Calculated properties

r2SCAN meta-GGA gives orthorhombic NiCa2Se (Cmcm, No. 63) a V/N of 25 Å3/atom. r²SCAN+rVV10 gives tetragonal HgK2SiSe4 (I-42m, No. 121) a net magnetization of 0.0 μB/atom. r2SCAN meta-GGA gives zircon-type hafnium silicate a high-frequency dielectric constant of 3.70, a frequency of the softest optical mode at the Brillouin-zone center of 144 1/cm and an ω_max(Γ) with LO–TO splitting of 1110 1/cm. Experimentally, HfSiO4 (phase not stated) has an electronic permittivity of 3.8. r²SCAN+rVV10 predicts that CsTaTe3 (C2221) has a V/N of 36 Å3/atom. r²SCAN with spin-orbit coupling predicts that PbBiO2I (Cmcm) has a r²SCAN spin-splitting energy ΔE at the VBM of 0.000 meV, a r2SCAN-calculated Rashba SOC parameter α of the VB edge of 0.00 eV Å, a spin splitting at the bottom of the conduction band with the r2SCAN meta-GGA of 0.000 meV, a Rashba parameter at the conduction band minimum (r2SCAN) of 0.00 eV Å and a valence-band-edge valley splitting calculated with r²SCAN of 0.000 meV. r2SCAN meta-GGA predicts that PtZnSb (F-43m) has a calculated VBM–CBM gap of 0.0 eV. r2SCAN meta-GGA gives trigonal Sr6Na20P3 (P-3, No. 147) a ρ of 1.56 g/cm^3, an E_hull (compound itself excluded from the hull) of 15 meV/atom, an atomisation energy per atom of 1.78 eV/atom and a DOS at E_F of 0.45 per eV per atom. r2SCAN meta-GGA predicts that tetragonal Pd2MgK2 (P4/nmm, No. 129) has a smallest eigenvalue of the plasma frequency tensor of 2.97 eV, a planar-surface α_s of 40 %, a −ε_1/ε_2 at 633 nm of 0.61, a power reflection coefficient at 633 nm of 51 %, a visible light transmittance of a film 10 nm thick of 67 % and a difference in %R between polarizations (λ = 633 nm) of 27 points.